Computed values

Calculations on the reaction N-H* + Hf(NEtMe)4 → N-Hf(NEtMe)3* + HNEtMe (Hf(NEtMe)4 = tetrakis(ethylmethylamido)hafnium) on α-cristobalite SiO2(101) with 4.9 NH2 per nm² (1.63 nm² cell, gas at 10 Pa) with transition-state theory on ωB97M-V//r2SCAN+rVV10 (remark: r2SCAN+rVV10 missed its lab check on sticking probabilities; the slab has a lower form; the surface is metastable, as it has a lower form) yield a log10(net TOF / s⁻¹) at 150 °C, without competing reactions of 0.6, a log10(net TOF / s⁻¹) at 250 °C, without competing reactions of -0.5, a log10(net TOF / s⁻¹) at 350 °C, without competing reactions of -1.3 and a log10(net TOF / s⁻¹) at 450 °C, without competing reactions of -1.8.

With transition-state theory on rev-vdW-DF2//r2SCAN+rVV10, we obtain for the reaction Ru(chd)(CO)2* + H2 → Ru(chd)(CO)2(H2) (which leaves the surface) on amorphous HfO2 with 6.7 OH per nm², carrying the product of Ru(chd)(CO)3 → Ru(chd)(CO)2* + CO (1.19 nm² cell, gas at 10 Pa) (remark: not checked against measurements; one patch of a glass that a learned potential made) a log10(net TOF / s⁻¹) at 150 °C, without competing reactions of -1.6, a log10(net TOF / s⁻¹) at 250 °C, without competing reactions of -0.5, a log10(net TOF / s⁻¹) at 350 °C, without competing reactions of 0.2 and a log10(net TOF / s⁻¹) at 450 °C, without competing reactions of 0.8.

Calculations on the reaction Mo(cht)(CO)3 → Mo(cht)(CO)2* + CO* (Mo(cht)(CO)3 = tricarbonyl(cycloheptatriene)molybdenum) at a full inhibitor layer of ethanol (bound by EtOH → C2H5O* + ½ H2; 6.7 per nm²), less one molecule per cell, on clean W(110) (at a gas pressure of 10 Pa, in a 1.48 nm² simulation cell) with transition-state theory on rev-vdW-DF2//r2SCAN+rVV10 (remark: not checked against measurements; a higher saddle may lie on the way; a spectator ligand has slipped on or left its metal; from a constrained structure, not a true saddle; the reference layer relaxed to a lower form; with estimated vibrations) yield a log10(net TOF / s⁻¹) at 150 °C, without competing reactions of -28.2, a log10(net TOF / s⁻¹) at 250 °C, without competing reactions of -23.6 and a log10(net TOF / s⁻¹) at 350 °C, without competing reactions of -20.5.